Task: estimate the SCAN+rVV10 result for CaTiZnGa (space group F-43m).
Answer: formation energy per atom -0.18 eV per atom

Task: estimate the r²SCAN+SOC result for Na2TiCrS4 (space group P2/m).
Answer: largest on-site spin moment 3.195 Bohr magnetons and largest orbital moment magnitude on any atom 0.019 Bohr magnetons